When the band of the bend of OH bonded to Zr (mixed with the torsion of OH bonded to Si; one mode per cell) at the reacting site after the step Zr-O-H* + HfCl4 → Zr-O-HfCl3* + HCl (earlier: ZrCl4 binds at O-H and loses Cl as HCl, then H2O replaces the grafted group's Cl with OH, releasing HCl (three times)) on α-cristobalite SiO2(101) with 4.9 single silanols per nm² (1.6 nm² cell) is calculated with DFT-PBEsol (remark: not checked against measurements; the product may have lower forms; rough, from few k-points), the infrared intensity (per cell, summed over both in-plane directions) is 75 km/mol.
We ran rev-vdW-DF2 on the band of the scissor of CH2 bonded to C and three Mo (one mode per cell) at the reacting site after the step Et* → CH2=CH2* + H* (earlier: Et is adsorbed alone) on Mo(110) with no preadsorbed species (1.1 nm² cell) (remark: not checked against measurements; the product may have lower forms) and found that its infrared intensity (per cell, field normal to the surface) is 1.3 km/mol.
We ran DFT-PBEsol on the band of the symmetric C-H stretch of CH3 bonded to N (the higher in wavenumber of 2 such; 2 modes per cell) at the reacting site after the step SiMe2(NMe2)2 → SiMe2(NMe2)* + NMe2* on clean monoclinic HfO2(-111) surface (1.3 nm² cell) (remark: not checked against measurements; the product may have lower forms) and found that its infrared intensity (per cell, field normal to the surface) is 30 km/mol.
When the band of the Ga-O stretch of O bonded to Ga and Ti (mixed with the Ti-O stretch of OH bonded to Ga and Ti; Ti-Cl stretch of Cl bonded to Ti; one mode per cell) at the reacting site after the step O-H* + TiCl4 → O-TiCl3* + HCl on a-InGaZnO4 terminated by OH at an areal density of 6.9 nm⁻² (1.2 nm² cell) is calculated with r2SCAN+rVV10 (remark: not checked against measurements; one small patch, and a learned potential made the glass; the product may have lower forms), the infrared intensity (per cell, field normal to the surface) is 5.5 km/mol.
We ran r2SCAN+rVV10 on the band of the symmetric C-H stretch of CH3 bonded to Si (3 modes per cell) at the reacting site after the step N-H* + SiMe3(NMe2) → N-SiMe3* + HNMe2 on amorphous Si3N4 slab bearing 4.3 NH2 and 4.3 NH per square nanometer of surface (1.2 nm² cell) (remark: not checked against measurements; one small patch, and a learned potential made the glass; the product may have lower forms) and found that its infrared intensity (per cell, field normal to the surface) is 4.7 km/mol.
We ran DFT-PBEsol on the band of the bend of CH bonded to two C (the 7th highest in wavenumber of 9 such; one mode per cell) at the reacting site after the step Si-H* + SiPh(OMe)3 → Si-SiPh(OMe)2* + MeOH on H/Si(100)-(2×1) at 1 ML coverage (one H on each dimerized Si) (1.2 nm² cell) (remark: not checked against measurements; the product may have lower forms) and found that its infrared intensity (per cell, field normal to the surface) is 0.0 km/mol.
We ran rev-vdW-DF2 on the band of the C-C stretch of CH bonded to two C (mixed with the bend of CH bonded to two C; bend of CH bonded to two C and two Co; the 3rd highest in wavenumber of 4 such; one mode per cell) at the reacting site after the step aniline → NHPh* + H* (aniline dissociates at a bond to H) on Co(0001) with no preadsorbed species (0.8 nm² cell) (remark: not checked against measurements; the product may have lower forms) and found that its infrared intensity (per cell, field normal to the surface) is 0.0 km/mol.
When the band of the antisymmetric N-C stretch of CH3 bonded to N (mixed with the rock of CH3 bonded to N; one mode per cell) at the reacting site before the step NMe2* + H* → HNMe2 (earlier: HNMe2 dissociates at a bond to H) on bare Ru(0001) (1.0 nm² cell) is calculated with r2SCAN+rVV10 (remark: not checked against measurements), the infrared intensity (per cell, field normal to the surface) is 0.1 km/mol.
We ran DFT-PBEsol on the band of the torsion of OH bonded to Mo (mixed with the bend of OH bonded to two Al; antisymmetric Al-O stretch of OH bonded to two Al; one mode per cell) at the reacting site after the step O-MoF5* + H2O → O-MoF4(OH)* + HF (earlier: MoF6 binds at O-H and loses F as HF) on hydroxylated α-Al2O3(0001) (15.3 bridging OH/nm²) (1.4 nm² cell) (remark: not checked against measurements; the product may have lower forms; less sure, as it couples to atoms that were held; rough, from few k-points) and found that its infrared intensity (per cell, summed over both in-plane directions) is 64 km/mol.
When the band of the rock of SiH3 bonded to Si (2 modes per cell) at the reacting site after the step Si2H6(g) → Si2H5* + H* (at neighbouring atoms of two dimers in one row (bare Ge and bare Ge)) on germanium (001) (clean, 2x1 reconstruction) (2.6 nm² cell) is calculated with r2SCAN+rVV10 (remark: not checked against measurements; the product may have lower forms), the infrared intensity (per cell, field normal to the surface) is 5.6 km/mol.
We ran rev-vdW-DF2 on the band of the Mo-O stretch of O bonded to Mo (one mode per cell) at the reacting site after the step MoO2Cl2 → MoO2Cl* + Cl* on uncovered rutile TiO2(110) slab (1.1 nm² cell) (remark: not checked against measurements; the product may have lower forms) and found that its infrared intensity (per cell, field normal to the surface) is 68 km/mol.